Computed values

| Formula | Symmetry | Case | Functional | Remark | Isotropic hf interaction constant a of ⁶⁹Ga [MHz] | ⁶⁹Ga anisotropic hyperfine parameter b (A∥ = a + 2b) [MHz] |
|---|---|---|---|---|---|---|
| wurtzite GaN | P63mc | Pd on Ga's site, charge +1, spin 1, about C3v symmetry, nucleus: Ga with 4 N at 1.93 to 1.94 Å, 3.24 Å from the atom with the most spin, mean of 6 alike | HSE06 | the isotropic part lacks core polarization | -15.2 | 1.26 |